Calculated properties

crystal  symmetry  system  theory  result
CaI<sub>6</sub>Mg<sub>2</sub>  -  ultrathin sheet  DFT-HSE06  VBM depth below vacuum 7.09 eV
Ni3Sn2Bi2  C2/m  (001) surface, 10.4 Å film  DFT-PBEsol  density of states within about 0.2 eV of the Fermi energy 0.571 states/eV per atom